DFT results

Within DFT-PBE, Hf2TaNbV8 (R3m) is found to have an enthalpy of mixing ΔH_mix from the R-3m end members HfTaV4 and HfNbV4 of 0.454 meV atom⁻¹.